Simulation summary

[PBEsol] (0 1 0) monoclinic ordered Ga0.2Al0.8P0.4Sb0.6 surface (space group No. 8), 6.2 Å thin film (remark: doubtful: the gap is so narrow that the bands may be crossed or inverted): calculated smallest valence-to-conduction band gap at the same k-point = 0.370 eV
[r2SCAN] CsAsH (space group C2/m): calculated smallest valence-to-conduction band gap at the same k-point = 1.003 eV
[rev-vdW-DF2] hexagonal KSrSb (space group No. 194): calculated smallest valence-to-conduction band gap at the same k-point = 0.425 eV
[HSEsol] rhombohedral TiP2S6 (space group No. 146), 2D sheet, layer number N = 1: calculated smallest valence-to-conduction band gap at the same k-point = 2.354 eV
[r2SCAN] (11-20) rhombohedral SrTiSb2 surface (space group No. 166), 8.2 Å thin film: calculated smallest valence-to-conduction band gap at the same k-point = 0.188 eV
[r2SCAN+SOC] (1 1 0) monoclinic Mg2Nb2O7 surface (space group No. 12), 5.2 Å thin film: calculated smallest valence-to-conduction band gap at the same k-point = 4.236 eV
[HSE06] (11-20) rhombohedral LuBiO3 surface (space group No. 161), 8.8 Å thin film: calculated smallest valence-to-conduction band gap at the same k-point = 3.711 eV
[BLYP] monoclinic YSbS3 (space group No. 11): calculated smallest valence-to-conduction band gap at the same k-point = 0.895 eV
[optB88-vdW] (0 0 1) tetragonal Li2O surface (space group No. 136), 10.7 Å thin film: calculated smallest valence-to-conduction band gap at the same k-point = 3.098 eV
[HISS] Na2ScO6I (space group R-3): calculated smallest valence-to-conduction band gap at the same k-point = 5.334 eV
[r2SCAN+rVV10] Ag2TeI4 (space group I4/m): calculated smallest valence-to-conduction band gap at the same k-point = 1.863 eV
[HSE06] In2GaP2Sb (space group I-4m2), (100) surface, 4.2 Å film: calculated smallest valence-to-conduction band gap at the same k-point = 1.234 eV
[HSE06] ScTaCo2Bi2 (space group Pmn21): calculated smallest valence-to-conduction band gap at the same k-point = 1.105 eV
[PBEsol] (0 1 0) orthorhombic RhAsTe surface (space group No. 29), 12.3 Å thin film: calculated smallest valence-to-conduction band gap at the same k-point = 0.477 eV
[HSE06] (10-10) trigonal Li2TeF6 surface (space group No. 162), 13.1 Å thin film: calculated smallest valence-to-conduction band gap at the same k-point = 5.577 eV
[HSE12] (1 0 0) tetragonal SrLaGaO4 surface (space group No. 107), 7.7 Å thin film: calculated smallest valence-to-conduction band gap at the same k-point = 4.481 eV
[r2SCAN] (0 1 0) monoclinic SrYAuSe3 surface (space group No. 11), 8.2 Å thin film: calculated smallest valence-to-conduction band gap at the same k-point = 2.343 eV
[rVV10] monoclinic Hf2ZrS2Se4 (space group No. 12): calculated smallest valence-to-conduction band gap at the same k-point = 0.665 eV
[HSE12s] La5As4Bi (space group I4/mmm), (110) surface, 9.3 Å film (remark: doubtful: the gap is so narrow that the bands may be crossed or inverted): calculated smallest valence-to-conduction band gap at the same k-point = 0.064 eV
[HSE06+D3(BJ)] MgZn2O3, (10-10) film, about 10 Å thick ({211} on the underlying cubic axes): calculated smallest valence-to-conduction band gap at the same k-point = 1.059 eV
[HSE06] Ra2AsI (space group R-3m): calculated smallest valence-to-conduction band gap at the same k-point = 1.952 eV
[HISS] (1 0 0) orthorhombic Cd2HgTe3 surface (space group No. 31), 6.9 Å thin film: calculated smallest valence-to-conduction band gap at the same k-point = 2.184 eV
[HSE06] (1 1 0) monoclinic CaBiS2Br surface (space group No. 12), 7.7 Å thin film: calculated smallest valence-to-conduction band gap at the same k-point = 3.074 eV
[optB88-vdW] Ba3In2Bi4 (space group C2/m), (010) surface, 7.4 Å film: calculated smallest valence-to-conduction band gap at the same k-point = 0.357 eV